Q: What does optB88-vdW//rev-vdW-DF2 give for Al(CH₃)₂F* on Al-terminated Ni₂Al₃(10-11) (remark: the same calculation in rev-vdW-DF2 missed its lab check)?
A: The adsorption energy (negative if bound) is -1.82 eV and the formation energy (against Al(s), CH4(g), HF(g) and H2(g)) is -2.15 eV.

Task: estimate the rev-vdW-DF2 result for CO on Rh(211) in the presence of 9.4 nm⁻² of preadsorbed CO (1.07 nm² cell) (remark: this method missed its lab check on clean surfaces).
Answer: adsorption energy (negative if bound) -1.58 eV and change in adsorption energy from the clean surface (positive if weaker) 0.59 eV

Task: estimate the RPBE-D3//r2SCAN+rVV10 result for AlMe2(OiPr) adsorbed on GaN(0001), with OH on three in four of the top Ga atoms and H2O on the rest (coverage 0.95 per nm², intact) (remark: not checked against measurements; the slab has an unscreened polarization field; counts from the monomer, though the vapour can be largely dimers; the surface is metastable, as it has a lower form; at best metastable, as a reacted form is lower in r2SCAN+rVV10).
Answer: adsorption energy (negative if bound) -1.81 eV

Q: What does r2SCAN+rVV10//rev-vdW-DF2 give for Cl* on Si-terminated CoSi₂(111) with PF₃* preadsorbed at a coverage of 1.8 nm⁻² (1.12 nm² cell) (remark: the same calculation in rev-vdW-DF2 missed its lab check on clean surfaces)?
A: The adsorption energy (negative if bound) is -3.20 eV and the change in adsorption energy from the clean surface (positive if weaker) is 0.17 eV.

Q: What does RPBE//rev-vdW-DF2 give for Ru(cymene)(chd) adsorbed on Ru(0001) precovered with 5.0 O per nm² (1.59 nm² cell, chd: 1,3-cyclohexadiene, cymene: p-cymene) (remark: the same calculation in rev-vdW-DF2 missed its lab check on clean surfaces)?
A: The adsorption energy (negative if bound) is 0.54 eV and the change in adsorption energy from the clean surface (positive if weaker) is -0.50 eV.

Q: What does optB88-vdW//rev-vdW-DF2 give for Al/Co-terminated CoAl(110) precovered with 6.6 CH₃ per nm², with a further CH₃ adsorbed (0.91 nm² cell) (remark: the same calculation in rev-vdW-DF2 missed its lab check on clean surfaces)?
A: The adsorption energy (negative if bound) is -1.41 eV and the change in adsorption energy from the clean surface (positive if weaker) is 0.77 eV.

Q: What does r2SCAN+rVV10//rev-vdW-DF2 give for TaF₅ adsorbed on silicon-terminated TaSi₂(10-12) after deposition of 11.8 at./nm² of silicon (1.53 nm² cell) (remark: the same calculation in rev-vdW-DF2 missed its lab check on clean surfaces)?
A: The adsorption energy (negative if bound) is -0.95 eV and the change in adsorption energy from the clean surface (positive if weaker) is -0.03 eV.

Task: estimate the r2SCAN+rVV10//rev-vdW-DF2 result for HI adsorbed on the I-precovered (4.9 nm⁻²), Al/Ir-terminated IrAl(110) surface (1.02 nm² cell) (remark: the same calculation in rev-vdW-DF2 missed its lab check on clean surfaces).
Answer: adsorption energy (negative if bound) -0.61 eV and change in adsorption energy from the clean surface (positive if weaker) 0.14 eV

Q: What does optB88-vdW//rev-vdW-DF2 give for Al(C2H5)3 adsorbed on Al-terminated RuAl(100) precovered with 1.9 dmbd per nm² (1.61 nm² cell, dmbd: 2,3-dimethylbutadiene) (remark: the same calculation in rev-vdW-DF2 missed its lab check on clean surfaces)?
A: The adsorption energy (negative if bound) is -1.05 eV.

Q: What does RPBE//rev-vdW-DF2 give for HI(ads) on Mo(110) with an initial acetylacetonate coverage of 2.3 per nm² (1.75 nm² cell, acac: acetylacetonate) (remark: the same calculation in rev-vdW-DF2 missed its lab check on clean surfaces; the layer has a lower arrangement that the search missed)?
A: The adsorption energy (negative if bound) is 0.35 eV.

Q: What does RPBE-D3//r2SCAN+rVV10 give for Ta(NMe2)5 adsorbed on hydroxylated β-Ga2O3(010), with 5.8 terminal OH and 5.8 bridging OH per nm² (coverage 0.73 per nm², intact) (remark: not checked against measurements)?
A: The adsorption energy (negative if bound) is -0.98 eV.

Task: estimate the r2SCAN+rVV10//rev-vdW-DF2 result for SiH₃CH₃ on Si-terminated PtSi(011) (cell axes b < a < c) pre-covered with 17.7 Pt/nm² (1.58 nm² cell) (remark: the same calculation in rev-vdW-DF2 missed its lab check on clean surfaces; an adsorbed state may be short-lived; it may split as it lands).
Answer: adsorption energy (negative if bound) -0.50 eV and change in adsorption energy from the clean surface (positive if weaker) -0.17 eV